Computed values

Formula, Space group, System, Theory, Result
ZnHfN₂ (zinc hafnium nitride), I4̄2d, "biaxial ε_∥ = +1.6%, (001) plane", r2SCAN, out-of-plane strain ε_⊥ for the (001) orientation -1.978 %
InGa4P5, R3m, -2% uniaxial strain along [0001], SG4, average volume per atom 20.7 A^3/atom
In2TeS, Pmn21, "+2.4% uniaxial strain along [001], other dimensions held", HSE06, calculated minimum direct energy gap 1.747 eV
Al₃NP₂, P3m1, "biaxial ε_∥ = -1%, (0001) plane", HSE06, calculated bandgap 0.85 eV
Pt-Ag compound PtAg₅, P6̄2m, -, PBEsol, resistivity ρ at 300 K 2.7 μΩ·cm
Nb2CrMn, Fm-3m, -, r2SCAN, average volume per atom 14.4 A^3/atom
Mg₂NaKSi₄O₁₀F₂, C2/m, -, PBEsol, total (electronic + ionic) dielectric constant 7.3
Ba₂NiCuAs₂ (barium nickel copper arsenide), P6̄m2, fixed Ba₂NiAuAs₂ cell, r2SCAN, average nearest-neighbor distance ⟨d_NN⟩ 2.821 angstrom; Cu-site bond length averaged over the 3 nearest neighbours 2.519 angstrom
BiSbSe₂Te, Cm, -, r2SCAN+D3(BJ), hole effective mass (harmonic mean over directions) 0.404 m_0; maximum zone-centre vibrational frequency of the computational cell 183.5 cm⁻¹; excess enthalpy over a mechanical mixture of R3m Sb₂Se₂Te and R3m Bi₂Se₂Te 1.761 meV/atom
SrBaGe₂O₆, Fm3̄m, -, AFQMC, cohesion energy 5.234 eV atom⁻¹
Y₂ScGaN₄ (yttrium scandium gallium nitride), Pmmm, -, PBEsol, average volume per atom 12.6 A^3/atom
Hf₂S (hafnium sulfide), P6₃/mmc, "biaxial ε_∥ = +1.2%, (101̄0) plane", PBEsol, frequency of the lowest Γ-point optical mode (negative values denote imaginary frequencies) 72.17 cm⁻¹
CdAu₂SiSe₃Te, Cm, -, r2SCAN, frequency of the lowest Γ-point optical mode (negative values denote imaginary frequencies) -40.36 cm⁻¹
Au-Pb-Bi compound AuPbBi, F4̄3m, -, r2SCAN, D_calc 11.85 g/cc; average nearest-neighbor distance ⟨d_NN⟩ 3.033 angstrom; cell length a 7.006 angstrom; Pb-site bond length averaged over the 4 nearest neighbours 3.033 angstrom
Mg4RhNi, P4/mmm, -, PBEsol, resistivity ρ at 300 K 7.4 μΩ·cm
Ru-Ir compound RuIr, P3m1, -, PBEsol, "phonon-limited in-plane resistivity ρ_ab at 300 K 6.564 μΩ·cm; ρ_c (phonon-limited, 300 K) 11.79 μΩ·cm; electron-phonon coupling strength λ 0.484; electronic MFP λ_e (T = 300 K) 6.709 nm"